the reaction Ni(Me-amd)2(g) + 11 AlH(CH3)2(g) → NiAl3(s) + 2 Al(Me-amd)(CH3)2(g) + 6 Al(CH3)3(g) + 11/2 H2(g) (Me-amd: N,N'-dimethylacetamidinate) was studied in ωB97M-V with measured sublimation enthalpies and rev-vdW-DF2's formation energy of the solid (remark: this method missed its lab check), where its reaction enthalpy at 298 K equals -10.51 eV.
A C atom (in C12H29N3Ta; bonded to 3 H and C; C-C 1.52 Å; one of 6 alike) of reacted Ta(NtBu)(NEt2)3 (split into C12H29N3Ta (on O and Zr) and C4H10N (on Zr)) on bare m-ZrO2(-111) surface (adsorbate coverage of 0.56 per nm²) was studied in r2SCAN ΔSCF on r2SCAN+rVV10 geometries (remark: its lab check passed, but had no case like this; other products may be lower), where its C 1s core-level binding energy (CLBE, from the surface's pre-adsorption vacuum level, aligned to one measured peak) equals 290.39 eV.
a free-standing (111) film of 5 cation layers cut from rhombohedral (R3) HfO2 (indexed on a 5.1 × 5.1 × 5.1 Å cell, with 2 × (O replaced by 2 F) on each face per 44 Å² cell, faces named by its polarization as cut) was studied in r2SCAN+rVV10 (remark: not checked against measurements; the film left that phase as it relaxed, and what it became depends on the search), where its Δd_1,2/d_bulk (cation layers counted from the positive-polarization face) equals 3.7 %, its Δd_2,3/d_bulk (cation layers counted from the positive-polarization face) equals 3.6 %, its Δd_3,4/d_bulk (cation layers counted from the positive-polarization face) equals 3.6 % and its Δd_4,5/d_bulk (cation layers counted from the positive-polarization face) equals 3.7 %.
the aqueous-phase F⁻ attack that cleaves the Si–N bond of the SiN_x model cluster Si(NH2)3-NH2 (3 extra explicit H2O, [etchant] = 1 M, associative pathway) was studied in ωB97M-V/C-PCM//B3LYP-D4 (remark: this method missed its lab check), where its Gibbs energy ΔG at 25 °C of the third intermediate (an adduct) referenced to infinitely separated reactants equals 44.7 kJ/mol.
Within G0W0@ωB97X-D3(BJ)//ωB97X-D3(BJ), gaseous InF3(thf) (name: trifluoro(tetrahydrofuran)indium) (remark: not checked against measurements) is found to have an electron binding energy of occupied level 8, numbered downward from the highest with degenerate levels taken together of 14.3 eV, an electron binding energy of occupied level 9, numbered downward from the highest with degenerate levels taken together of 15.4 eV, an electron binding energy of occupied level 10, numbered downward from the highest with degenerate levels taken together of 15.8 eV, an electron binding energy of occupied level 11, numbered downward from the highest with degenerate levels taken together of 16.2 eV, an electron binding energy of occupied level 12, numbered downward from the highest with degenerate levels taken together of 16.5 eV and an electron binding energy of occupied level 13, numbered downward from the highest with degenerate levels taken together of 18.3 eV.
Within rev-vdW-DF2 with HSE06 band edges, the point defect Sb_C in silicon carbodiimide nitride (Aea2) (chemical potentials referenced to the elemental phases) (remark: not converged with the cell's size; not checked against measurements) is found to have an energy of defect formation with the Fermi level at the gap centre of 2.82 eV and a stable charge state q at midgap EF of -1 e.
Vacancy-assisted scandium migration in dipalladium silicide (P-62m) (on the Pd sublattice, in a pair with one Pd vacancy) was studied in r²SCAN (remark: not checked against measurements; activation energies built on it missed their lab check), where its in-plane migration barrier, (001) plane equals 1.18 eV, its upper bound on the barrier to 3D long-range migration, Em equals 1.95 eV and its peak energy of the highest impurity–vacancy exchange step, measured from the most strongly bound impurity–vacancy pair equals 0.93 eV.
Within BEEF-vdW on rev-vdW-DF2 geometries, an ordered monolayer of the alcohol C4H10O (R-OH → RO* + H*, R = butyl, H* on a surface anion) on uncovered (110) surface of SnO2 with the rutile structure (4.66 molecules per square nanometre, with 2 in the computational cell) (remark: this kind of calculation missed its lab check; sensitive to the slab's thickness; such changes were mostly too negative; protons moved, so the layer isn't quite the equation's product) is found to have a surface-dipole contribution to the work function change on coating (vacuum-level step, no band bending) of -2.14 eV.
Within r2SCAN + Kubo-Greenwood on PBEsol geometries, carbon atoms inserted at random interstitial positions in cobalt monosilicide (P213) (concentration of 12.0 per 100 lattice sites, magnetic moments initialized parallel, no lattice vibrations, isotropic average) (remark: not checked against measurements; unreliable and perhaps mostly an artifact, as the method gives even the perfect crystal a sizable resistivity; the host has few or slow carriers, so it may be off severalfold; the interstitials may not be on their most stable site; another site could change it twofold or more; the lattice partly rebuilt itself on relaxing; a cell changed shape, which a film might not allow; not fully relaxed; this functional tends to overestimate metals' moments) is found to have a spin-up residual resistivity (spin parallel to the initial moments) of 690 uOhm cm and a residual electrical resistivity of the down-spin subband alone (initial moments taken as spin up) of 830 uOhm cm.
The metal atom (of those within 4 Å) whose 1s level changes most at an O vacancy (charge +2) in a-InGaZnO (In:Ga:Zn = 5:1:6) was studied in LAK on r2SCAN geometries (remark: such values missed their lab check; a learned potential made the glass; some sites include a lasting rearrangement of the glass), where its ⁶⁷Zn nuclear quadrupole coupling constant C_Q (mean absolute value, 14 sites with Zn in that position) equals 37.7 MHz, its lower end of the range of ⁶⁷Zn C_Q magnitudes across 14 sites occupied by zinc equals 15.8 MHz, its maximum magnitude of the ⁶⁷Zn quadrupolar coupling constant C_Q over 14 sites where that atom is Zn equals 58.4 MHz, its SD (1σ) of abs(C_Q) for ⁶⁷Zn over 14 Zn sites equals 16.4 MHz, its mean ⁶⁷Zn abs(C_Q), 5 sites bonded to 3 O equals 54.1 MHz and its mean ⁶⁷Zn abs(C_Q), 8 sites bonded to 4 O equals 30.1 MHz.
Within HSE06 on r2SCAN geometries, an O atom (bonded to 4 Zn; 2.68 Å from the defect) at an O vacancy holding one H (charge -1; as H on metal; the missing O was bonded to 1 Ga and 3 Zn; nearest metals Zn at 1.3 Å, Ga at 1.7 Å, Zn at 2.0 Å, Zn at 2.1 Å and Zn at 3.2 Å) in amorphous Ga-Zn oxide (Ga:Zn = 1:2) (remark: such values missed their lab check; a learned potential made the glass; it may ionize in a larger cell; metals trap two of the electrons, and in HSE06 such forms are almost never as stable as charge +1) is found to have a C_Q (e²qQ/h) of ¹⁷O of 3.37 MHz.
Within HSE, a P vacancy near the Al2O3/In-terminated InP(001) interface (4.9 Å into the InP from interface 2, the lower cation-terminated (001) face of InP against Al2O3, at a site bonded to 4 In) (remark: one site in one model) is found to have a net magnetic moment (spin only) in charge state +2 of 1 μB, a shortest In···In separation across the vacancy, charge state +2 of 4.41 Å and a maximum on-site spin moment from Hirshfeld partitioning, on In, charge state +2 of 0.33 μB.
A Zn atom (bonded to 4 O; 2.48 Å from the defect) at interstitial H (charge -1; as H on metal; nearest metals Zn at 1.7 Å, In at 1.9 Å, Zn at 2.5 Å, Ga at 2.9 Å and In at 3.2 Å) in amorphous In-Ga-Zn oxide (In:Ga:Zn = 5:1:3) was studied in r²SCAN (remark: not checked against measurements; a learned potential made the glass; usually not the lowest form at this charge; without the cell's charged background, about 0.2 eV higher per unit of positive charge; with the core hole its sign may differ), where its initial-state ΔBE(Zn 1s) vs. the Zn mean in the defect-free film equals 0.26 eV and its initial-state contribution to the Zn 1s binding energy shift, referenced to the same atom with no defect present equals -0.12 eV.
a Cu monomer on Nb(100) was studied in transition-state theory on PBEsol with r2SCAN+rVV10's prefactor (remark: the same calculation in r2SCAN+rVV10 missed its lab check on barriers; the prefactor is assumed, and may be tenfold off), where its exchange frequency per pathway with a surface atom at 25 °C equals 0.00010 s⁻¹, its exchange frequency per pathway with a surface atom at 100 °C equals 0.20 s⁻¹, its exchange frequency per pathway with a surface atom at 250 °C equals 1200 s⁻¹ and its exchange frequency per pathway with a surface atom at 400 °C equals 150000 s⁻¹.
A vacancy of Sc next to interstitial H in cubic Sc2O3 (Ia-3) (charge 0, on the Sc site with 6 O at 2.08 to 2.16 Å, atom: O with 1 O at 1.51 Å and 3 Sc at 2.17 to 2.31 Å, 4.3 Å from the defect) was studied in PBEsol ΔSCF on r2SCAN geometries (remark: such values missed their lab check; less sure, as charge may have moved towards the hole), where its O 1s binding energy shift with respect to the pristine bulk equals 2.58 eV.
Within r2SCAN+rVV10, the reaction Si3H8(g) → Si3H7* + H* (dissociative adsorption) at the two atoms of one dimer (bare Ge and bare Ge) on Ge(001)-(2×1) with all other surface sites capped by H (2.56 nm² supercell) is found to have a transition-state interatomic distance of the Si–Ge bond made in the reaction of 2.81 Å, a transition-state interatomic distance of the H–Ge bond made in the reaction of 1.68 Å, a transition-state interatomic distance of the Si–H bond broken in the reaction of 1.76 Å and a lower-bound estimate of the transition structure's imaginary frequency of 186 cm-1.
the gas-phase ligand exchange ReCl5 + SiH2Cl2 → ReHCl4 + SiHCl3 was studied in PW6B95-D3(BJ)//ωB97X-D3(BJ) (remark: not checked against measurements; strong spin-orbit coupling is left out), where its enthalpy barrier at 298 K with respect to the free reactants on the triplet potential energy surface equals 48.3 kJ/mol.
the reaction cyclo[C(CH3)(Si)CHCHCHCH]* → (MeCp)* + Si* on Sc/Si-terminated ScSi(010) (axes c < a < b) was studied in rev-vdW-DF2, where its TS C···Si distance (bond cleavage) equals 2.17 Å, its imaginary frequency of the transition state (magnitude, rigid slab) equals 18 cm-1, its Bader charge on the adsorbate in the transition state (net) equals -1.14 e and its zero-point energy correction to the forward activation energy equals -0.02 eV.
Within r²SCAN, a Sn_Si-C_i pair in elemental silicon (charge state -1, Cs symmetry) (remark: the defect has a further local mode, which wasn't calculated) is found to have an average C–Si bond length (3 bonds of the defect C, 64-site supercell, single k-point) of 1.775 Å and a total spin magnetic moment of 1 μB.
OH⁻-mediated In–P bond scission in the InP model cluster In(OH)2(H2O)-PH2 in water (3 extra explicit H2O, [etchant] = 1 M, hydrolysis pathway) was studied in r2SCAN-D4/SMD//B3LYP-D4 (remark: this method missed its lab check; the change with temperature is unreliable; the metal has fewer neighbors than in many solids, so may react far more easily than its film; the metal may hold too few waters; ωB97M-V's barriers on metals are below measured ones), where its log₁₀(k_TST/s⁻¹) per bond (80 °C, [etchant] = 1 M) equals -1.9.
Within transition-state theory on rev-vdW-DF2//r2SCAN+rVV10, the etch step (*C)3SiF + F(g) → (*C)2SiF2 + *C• (F• breaking the Si-C back bond, from the Si side) on 4H-SiC(0001) with one F on each top Si atom (0.98 nm² supercell) (remark: r2SCAN+rVV10 missed its lab check on barriers; on the hexagonally stacked one of this polytype's two terraces; semilocal DFT tends to lower or remove radicals' barriers) is found to have a log10 of the rate per empty site in s⁻¹ for gas-phase reactant at 1 Torr crossing the barrier at 25 °C of 3.0, a log10 of the rate per empty site in s⁻¹ for gas-phase reactant at 1 Torr crossing the barrier at 250 °C of 3.3, a log10 of the rate per empty site in s⁻¹ for gas-phase reactant at 1 Torr crossing the barrier at 600 °C of 3.6 and a log10 of the surface reaction rate constant in s⁻¹ at 25 °C, from the adsorbed state of 8.8.
Within PBE0-D3(BJ)/SMD//B3LYP-D4, the aqueous oxidation of the Ge-Si bond of GeH2(SiH3)-SiH3 (a cluster model of SiGe) by H2O2 (1 further explicit water, etchant at 1 mol/L, multistep oxidation) (remark: this method missed its lab check) is found to have a Gibbs energy change ΔG for forming the prereaction complex from the separated reactants at 25 °C of 24.3 kJ/mol, a relative Gibbs energy of TS1 (Si-O formation, 25 °C, separated reactants taken as zero) of 141.3 kJ/mol, a Gibbs free energy of the intermediate (bond intact) relative to the separated reactants at 25 °C of 135.3 kJ/mol, a Gibbs energy of the second transition state relative to the separated reactants (Ge-O forms, Ge-Si breaks and O-O breaks, 25 °C) of 133.0 kJ/mol and a ΔGPC relative to isolated reactants (T = 25 °C) of -380.7 kJ/mol.
A Ga atom (with a share of the trapped electrons; neighbours O at 1.83, 1.92 and 1.94 Å; nearest metal Zn at 2.35 Å; 3.32 Å from the defect) at interstitial H (charge -1; as a hydroxyl; nearest metals Zn at 2.5 Å, Ga at 2.6 Å, Ga at 2.6 Å, Zn at 2.7 Å and Zn at 2.9 Å) in amorphous Ga-Zn-O with Ga:Zn = 1:1 was studied in r2SCAN ΔSCF (remark: not checked against measurements; a learned potential made the glass; metals trap two of the electrons; without the cell's charged background, about 0.2 eV higher per unit of positive charge), where its XPS chemical shift ΔEb of the Ga 2p level relative to its mean in the defect-free film equals -0.89 eV.
A Si_Ga-V_P pair in gallium monophosphide (charge +1, spin 1/2, about Cs symmetry, nucleus: Ga with 4 P at 2.35 to 2.39 Å, 3.91 Å from the atom with the most spin, mean of 2 alike) was studied in r2SCAN on HSE06 geometries (remark: this charge is never the stable one), where its local spin population from Voronoi analysis equals 0.024 electrons.